Calculated properties

| Formula | System | Theory | Smallest-magnitude principal component of the carbon-13 HFC tensor [MHz] | Intermediate-magnitude principal value of the ¹³C hyperfine tensor [MHz] | ¹³C hyperfine tensor eigenvalue with the largest absolute value [MHz] | Core-polarization contribution to the ¹³C isotropic hyperfine coupling constant [MHz] |
|---|---|---|---|---|---|---|
| 4H-CSi | nitrogen–nitrogen defect pair (N_C–N_i), 4H polytype, charge +1, spin 1/2, on the quasi-cubic site of C, about Cs symmetry, nucleus: C with 4 Si at 1.85 to 1.89 Å, 2.77 Å from the atom with the most spin, mean of 2 alike | HSE06 | 13.3 | 13.4 | 21.4 | -2.13 |